Computed values

## monoclinic rubidium nickel oxide Rb4NiO4 (C2/m), (010) surface, 6.3 Å film
HISS results
net spin moment: 0.22 μB/atom

## monoclinic FeSeS (P2_1/c), substitutional Sb on the S site, 1 in 8
r2SCAN results
unit-cell edge length a: 5.860 angstrom
unit-cell edge length b: 5.661 angstrom
c lattice constant: 5.852 angstrom
average bond length at the dopant site (4 nearest neighbors): 2.439 angstrom
relative change in volume per atom: 3.550 %

## rhombohedral magnesium lanthanum vanadium oxide MgLa2VO6 (R-3)
r2SCAN results
volume: 11.9 Å³ per atom

## Rh2Ga5 (P-1), neutral Rh-on-Ga antisite (12-fold site), 28-atom cell
WC results
electronic density of states near the Fermi level (within about 0.4 eV): 0.282 states/eV per atom

## LaYAgCu (P4mm), (110) surface, 10.0 Å film
BEEF-vdW results
electronic density of states near the Fermi level (within about 0.2 eV): 1.024 states/eV per atom

## tetragonal titanium nickel silicide TiNi2Si2 (I4/mmm)
r²SCAN+rVV10 results
electronic density of states near the Fermi level (within about 0.4 eV): 0.654 states/eV per atom

## tetragonal Ti3FeRh2 intermetallic (P4/mmm)
HSE06 results
theoretical band-gap energy: 0.00 eV

## monoclinic zirconium niobium tungsten carbide Zr2Nb2WC5 (Cm), neutral C-site vacancy (site 2 of 5), 30-atom cell, from the pure elements
LDA results
remark: doubtful: it includes the strain energy of another functional's geometry
energy of formation: 0.09 eV

## hexagonal LaYNi4Sn2 intermetallic (P-6m2), (11-20) surface, 6.5 Å film
HSE06 results
electronic density of states near the Fermi level (within about 0.2 eV): 0.520 states/eV per atom

## monoclinic titanium tantalum carbide Ti3Ta2C4 (C2/m), substitutional Nb on the Ta site, 1 in 6
r²SCAN+SOC results
substitutional energy: 0.11 eV

## rhombohedral HgGa4Sb4Te (R3m), substitutional Bi on the Sb site (site 3 of 4), 1 in 16
PBEsol results
substitutional energy: 0.38 eV

## monoclinic Ca3Au9Sn2 intermetallic (C2/m), substitutional Zr on the Ca site (18-fold site), 1 in 6
MACE-MPA-0 (machine-learned potential) results
substitutional energy: 0.58 eV

## hexagonal Ni5Al intermetallic (P-62m), (10-10) surface, 14.9 Å film
HSE06 results
remark: doubtful
workfunction: 4.20 eV

## monoclinic KHO (P2_1/c), substitutional Rb on the K site, 1 in 24
PET-OMat-S (machine-learned potential) results
remark: doubtful: the cells may differ in a second way, such as a distortion that only some of them made, so their differences needn't come from the stated change
substitutional energy: 0.18 eV

## hexagonal Hf2Mn3Ga intermetallic (P6_3/mmc), (10-10) surface, 4.2 Å film
HSE06 results
remark: doubtful: it includes the strain energy of another functional's geometry
surface energy σ: 0.38 J/m²

## triclinic chromium vanadium sulfide CrV2S4 (P-1), substitutional I on the S site (5-fold site), 1 in 16
mBEEF results
remark: doubtful: it includes the strain energy of another functional's geometry
substitutional energy: 2.56 eV

## trigonal IrSn intermetallic (P-3m1)
PBEsol results
electronic density of states near the Fermi level (within about 0.4 eV): 0.441 states/eV per atom

## Pt4AuCu (P4/mmm), (110) surface, 9.8 Å film
AM05 results
remark: doubtful: it includes the strain energy of another functional's geometry
surface energy σ: 2.17 J/m²

## rhombohedral potassium yttrium indium chloride KYIn2Cl6 (R3)
SOGGA11-X results
theoretical largest energy gap near the Fermi level: 6.060 eV
theoretical energy of the lowest unoccupied state relative to the highest occupied state: 6.060 eV

## tetragonal ScTi4Ir5 intermetallic (P4/mmm), (110) surface, 6.2 Å film
r2SCAN results
workfunction: 4.38 eV

## tetragonal Ta4CoAl intermetallic (P4/mcc), (101) surface, 7.8 Å film
PBEsol results
workfunction: 4.39 eV

## TiAgIn (C2/m), (001) surface, 9.6 Å film
r2SCAN results
remark: doubtful: a label or description may not fit the structure that was computed
mean nearest-neighbour distance: 2.823 angstrom
height difference between the highest and lowest nuclei in the film: 7.469 angstrom
minimum distance between any two atoms: 2.690 angstrom

## ErCuGe (P63mc)
PBEsol+SOC results
net spin moment: 0.84 μB/atom

## tetragonal Sr4PtAg intermetallic (P4/mmm), neutral native Pt interstitial, 24-atom cell, from the pure elements
PBEsol results
energy of formation: -1.74 eV